Simulation summary

| compound | case | method | remark | result |
|---|---|---|---|---|
| corundum-type Ga2O3 | Hf-for-Ga substitution (HfGa), charge +1, no free-carrier scattering, 1e20 defects/cm³ | PBEsol (partly with r2SCAN force constants) + T-matrix and Boltzmann transport | the same calculation in r2SCAN missed its lab check on dopants that give free carriers | ⟨τph-def⁻¹⟩ at 1.5 THz (mass difference only) 1.0 ns⁻¹; ⟨τph-def⁻¹⟩ at 2 THz (mass difference only) 5.1 ns⁻¹; ⟨τph-def⁻¹⟩ at 3 THz (mass difference only) 100 ns⁻¹; ⟨τph-def⁻¹⟩ at 4 THz (mass difference only) 50 ns⁻¹; ⟨τph-def⁻¹⟩ at 6 THz (mass difference only) 42 ns⁻¹; ⟨τph-def⁻¹⟩ at 8 THz (mass difference only) 34 ns⁻¹ |
| non-crystalline In-Ga oxide of metal composition In:Ga = 1:1 | O atom (bonded to 1 In and 2 Ga; to 2 In and 2 Ga without the defect; 3.95 Å from the defect) at interstitial H (charge +1; as a hydroxyl; nearest metals Ga at 2.3 Å, Ga at 2.3 Å, Ga at 2.5 Å, Ga at 2.9 Å and In at 3.2 Å) | HSE06 on r2SCAN geometries | such values missed their lab check; a learned potential made the glass | ¹⁷O quadrupolar coupling constant C_Q -3.73 MHz |
| N2O adsorbed on Ru(0001), with a quarter layer of O in hcp hollows (2×2) | coverage 0.99 per nm², intact | rev-vdW-DF2 | not checked against measurements; at best metastable, as a reacted form is lower in r2SCAN+rVV10 | E_ads (negative for stable adsorption) -0.77 eV |
| the product complex of the gas-phase ligand exchange ZrF4 + AlCl3 → ZrClF3 + AlCl2F | singlet | ωB97M-V//ωB97X-D3(BJ) | not checked against measurements | enthalpy relative to the separated reactants at 298 K -146.8 kJ/mol |
| perovskite (SrTiO3)_8 cell with La occupying 1 and Na occupying 1 of the Sr positions | lowest arrangement found, stress-free, space group C2, pseudocubic axes a ≤ b ≤ c, single domain at 0 K and fixed strain | r2SCAN+rVV10 with PBEsol's Born charges and ε∞ | this method missed its lab check; a very soft mode makes the permittivity uncertain along one axis; functionals disagree over twofold along one direction; functionals disagree on whether it's polar; the cell is polar, so this may be a frozen ferroelectric's response; omits the quantum motion that keeps real SrTiO3 non-polar | mean static dielectric constant ε0 830; static dielectric constant ε0 in the a direction 860; total (electronic + ionic) dielectric constant along b 860; static εr along c 780 |
| gas-phase reaction Si(iPr)(NMe2)3 → SiH(NMe2)3 + propene | - | ωB97M(2)//PBE0-D3(BJ) | not checked against measurements | enthalpy of activation, ΔH‡, at T = 298 K for one step 359.1 kJ/mol |
| (0001)-oriented β-Si3N4 with 6.0 NH2 and 6.0 NH surface species per nm² | band of the antisymmetric N-H stretch of NH2 bonded to Si (one mode per cell) at the reacting site before the step N-HfCl3* + NH3 → N-HfCl2(NH2)* + HCl (earlier: HfCl4 binds at N-H and loses Cl as HCl), 1.5 nm² cell | r2SCAN+rVV10 | not checked against measurements | IR intensity per cell with the field normal to the surface 1.5 km/mol |
| InGaZnO4 (amorphous, low density, 5.24 g/cm³) | O atom (bonded to 2 Ga and 1 Zn; to 1 In, 2 Ga and 1 Zn without the defect; 3.11 Å from the defect) at an O vacancy holding one H (charge -1; as H on metal; the missing O was bonded to 2 In and 1 Zn; nearest metals In at 1.6 Å, In at 1.8 Å, Zn at 2.2 Å, Zn at 2.6 Å and In at 3.4 Å) | LAK on r2SCAN geometries | such values missed their lab check; a learned potential made the glass; metals trap two of the electrons, and in HSE06 such forms are almost never as stable as charge +1 | ¹⁷O quadrupolar coupling constant C_Q 3.96 MHz |